Calculated properties

[TASK] GeSeTe (P1, No. 1) (remark: doubtful): hole conductivity effective mass (directional harmonic mean) = 0.658 m₀
[r²SCAN+D3(BJ)] ZrPtS4 (P2/m, No. 10), (100) biaxial strain, ε = -1%: hole conductivity effective mass (directional harmonic mean) = 0.634 m₀, E_strained − E_unstrained = 2.049 meV per atom, average in-plane stress (tensile positive) = -1.554 GPa
[WC] 3R-AgGaO2, uniaxial strain ∥ [0001]: +1.6% (remark: doubtful): hole conductivity effective mass (directional harmonic mean) = 0.691 m₀
[DFT-PBEsol] SrPb4O5 (C2/m, No. 12) (remark: doubtful): hole conductivity effective mass (directional harmonic mean) = 0.655 m₀